DFT results

Task: estimate the r²SCAN result for Sr2ZnGa4Al3 (P-4m2).
Answer: Zn 3d orbital occupancy per atom 10, zinc 3d band centre (filled states only, Fermi level at zero) -7.53 eV, Ga 4s orbital occupancy per atom 1.2, gallium 4s band centre (filled states only, Fermi level at zero) -6.60 eV, Ga 4p orbital occupancy per atom 2.6 and gallium 4p band centre (filled states only, Fermi level at zero) -2.86 eV

Task: estimate the r²SCAN result for Cu1 Li1 O12 P4 (Cc).
Answer: modulus of the copper nuclear quadrupole coupling e²Qq/h 133 MHz and highest-frequency Cu NQR line 66.3 MHz

Q: What does r²SCAN give for Al1 Ge2 Sc1 Zn1 (P3m1)?
A: The modulus of rigidity is 49.5 GPa, the E-modulus is 124 GPa, the negative ratio of transverse to axial strain is 0.25, the theoretical density is 4.97 g cm⁻³, the bulk modulus (K) is 82.3 GPa and the universal anisotropy index A^U is 0.19.

Task: estimate the r²SCAN result for La2 Ni2 Y1 (P4/mbm).
Answer: Ni 3d orbital occupancy per atom 8.9 and nickel 3d band centre (filled states only, Fermi level at zero) -1.77 eV

Q: What does r²SCAN give for SrCoIO6 (P312)?
A: The effective mass of electrons in the (001) plane is 2.4 mₑ and the c-axis electron effective mass is 16 mₑ.

Task: estimate the r²SCAN+U+rVV10 result for Cl6 Hg1 Tl2 V1 (I4/m).
Answer: V/N 25.6 Å^3/atom

Q: What does r²SCAN give for C1 Mg1 Sc2 (P6_3/mmc)?
A: The single-crystal elastic constant C11 is 162 GPa, the single-crystal elastic constant C12 is 48.5 GPa, the single-crystal elastic constant C13 is 17.2 GPa, the single-crystal elastic constant C33 is 129 GPa and the single-crystal elastic constant C44 is 16.6 GPa.

Task: estimate the r²SCAN shifted to the HSE06 gap result for N3 W1 Yb1 (C2/c).
Answer: n(589 nm) at 17° from the a axis 2.60, principal refractive index at 589 nm (13° from b) 2.61 and refractive index at 589 nm at 34° to the c axis 2.71